{"formula": "Ba2SnBi2", "sg": "Cmc21", "case": "(100) surface, 7.0 Å film", "xc": "HSE06", "specific surface energy [J/m²]": 0.50}
{"formula": "Ni-Cu compound NiCu", "sg": "C2/m", "case": "(001) slab, 4.2 Å thin film", "xc": "EAM (force field)", "specific surface energy [J/m²]": 1.74}
{"formula": "(11-20) MgPb2S2Se surface", "sg": "P-3m1", "case": "8.1 Å thin film", "xc": "PBEsol", "specific surface energy [J/m²]": 0.37}
{"formula": "palladium boride (Pd2B)", "sg": "Pnnm", "case": "(110) slab, 3.5 Å thin film", "xc": "PET-OMat-S (machine-learned potential)", "specific surface energy [J/m²]": 1.21}
{"formula": "Ag-Ga-Al compound AgGa3Al", "sg": "P6_3mc", "case": "(10-10) slab, 7.7 Å thin film", "xc": "PET-MAD-S 1.6 (machine-learned potential)", "specific surface energy [J/m²]": 0.70}
{"formula": "Ca2Rh2Sb", "sg": "C2/c", "case": "(010) surface, 11.3 Å film", "xc": "PET-OMat-S (machine-learned potential)", "specific surface energy [J/m²]": 1.01}
{"formula": "thallium copper selenide (TlCu3Se2)", "sg": "C2/m", "case": "(100) slab, 13.8 Å thin film", "xc": "LDA", "remark": "doubtful: it includes the strain energy of another functional's geometry", "specific surface energy [J/m²]": 0.64}
{"formula": "Ti3WRu4", "sg": "R-3m", "case": "(11-20) surface, 8.6 Å film", "xc": "HSE06", "remark": "doubtful: it includes the strain energy of another functional's geometry", "specific surface energy [J/m²]": 2.51}
{"formula": "Mn3Ir", "sg": "Pm-3m", "case": "(111) surface, 8.2 Å film", "xc": "HSE06", "remark": "doubtful: it includes the strain energy of another functional's geometry", "specific surface energy [J/m²]": 3.09}
{"formula": "PuSb", "sg": "Fm-3m", "case": "(001) surface, 12.3 Å film", "xc": "r2SCAN", "specific surface energy [J/m²]": 0.55}
{"formula": "tantalum silicide (TaSi)", "sg": "P2_13", "case": "(001) slab, 10.0 Å thin film", "xc": "LDA (VWN)", "remark": "doubtful: it includes the strain energy of another functional's geometry", "specific surface energy [J/m²]": 2.50}
{"formula": "hafnium nitride (HfN)", "sg": "P6_3/mmc", "case": "(10-10) slab, 5.4 Å thin film", "xc": "r2SCAN", "specific surface energy [J/m²]": 2.12}
{"formula": "MnNi5", "sg": "Cmmm", "case": "(100) surface, 3.5 Å film", "xc": "MEAM (force field)", "specific surface energy [J/m²]": 1.90}
{"formula": "Ti-Al-Pb compound Ti5AlPb2", "sg": "I4/mcm", "case": "(100) slab, 10.6 Å thin film", "xc": "PBEsol", "specific surface energy [J/m²]": 1.63}
{"formula": "Ni-In-Bi compound NiIn6Bi2", "sg": "P-62m", "case": "(10-10) slab, 6.9 Å thin film", "xc": "HISS", "remark": "doubtful: it includes the strain energy of another functional's geometry", "specific surface energy [J/m²]": 0.35}
{"formula": "rubidium copper tantalum selenide (Rb2CuTaSe4)", "sg": "Fddd", "case": "(010) slab, 13.8 Å thin film", "xc": "HISS", "remark": "doubtful: it includes the strain energy of another functional's geometry", "specific surface energy [J/m²]": 0.20}
{"formula": "barium tin oxide (BaSn2O3)", "sg": "Imma", "case": "(001) slab, 10.3 Å thin film", "xc": "optPBE-vdW", "specific surface energy [J/m²]": 0.35}
{"formula": "Ti2Ni3Si4", "sg": "P-3m1", "case": "(11-20) surface, 7.6 Å film", "xc": "PBEsol", "specific surface energy [J/m²]": 1.93}
{"formula": "Hf-Ni-Zn-Al compound Hf2Ni4ZnAl", "sg": "P-3m1", "case": "(11-20) slab, 10.1 Å thin film", "xc": "HSE06", "remark": "doubtful: it includes the strain energy of another functional's geometry", "specific surface energy [J/m²]": 2.06}
{"formula": "Fe-Pd-Ni compound FePdNi4", "sg": "C2/m", "case": "(110) slab, 9.6 Å thin film", "xc": "PBEsol", "specific surface energy [J/m²]": 2.58}
{"formula": "rubidium scandium mercury bromide (RbScHgBr6)", "sg": "P312", "case": "(11-20) slab, 14.1 Å thin film", "xc": "optPBE-vdW", "remark": "doubtful: it includes the strain energy of another functional's geometry", "specific surface energy [J/m²]": 0.17}
{"formula": "NaF3", "sg": "R-3m", "case": "(11-20) surface, 7.4 Å film", "xc": "SevenNet-l3i5 (machine-learned potential)", "specific surface energy [J/m²]": 0.25}
{"formula": "Ti-Pd-Ag compound Ti2Pd2Ag", "sg": "P4/mbm", "case": "(100) slab, 7.4 Å thin film", "xc": "MACE-MPA-0 (machine-learned potential)", "specific surface energy [J/m²]": 1.66}
{"formula": "titanium ruthenium phosphide (TiRu3P2)", "sg": "Pmc2_1", "case": "(010) slab, 13.6 Å thin film", "xc": "r2SCAN+D3(BJ)-ATM", "specific surface energy [J/m²]": 2.62}
{"formula": "(110) NaO2Cl surface", "sg": "C2/c", "case": "12.9 Å thin film", "xc": "r2SCAN+rVV10", "specific surface energy [J/m²]": 0.29}
{"formula": "KLaSSe", "sg": "R3m", "case": "(11-20) surface, 4.3 Å film", "xc": "PET-MAD-S 1.6 (machine-learned potential)", "specific surface energy [J/m²]": 0.58}
{"formula": "Cd4HgS4Te", "sg": "Imm2", "case": "(100) surface, 8.5 Å film", "xc": "HSE06", "specific surface energy [J/m²]": 0.29}
{"formula": "Ba-Sr-Mg-Pd compound BaSrMgPd", "sg": "R3m", "case": "(11-20) slab, 9.1 Å thin film", "xc": "r2SCAN+SOC", "specific surface energy [J/m²]": 0.47}
{"formula": "(11-20) CuGePSe surface", "sg": "R3m", "case": "5.8 Å thin film", "xc": "HSE06", "remark": "doubtful: it includes the strain energy of another functional's geometry", "specific surface energy [J/m²]": 0.58}
{"formula": "CoNi2Cu", "sg": "R-3m", "case": "(11-20) surface, 3.7 Å film", "xc": "r2SCAN", "specific surface energy [J/m²]": 2.33}
{"formula": "Pt3Ag2", "sg": "P-3m1", "case": "(10-11) surface, 9.4 Å film", "xc": "PBEsol", "specific surface energy [J/m²]": 1.75}
{"formula": "iridium palladium silicide (IrPdSi2)", "sg": "P2_1/m", "case": "(010) slab, 8.8 Å thin film", "xc": "LDA", "remark": "doubtful: it includes the strain energy of another functional's geometry", "specific surface energy [J/m²]": 2.16}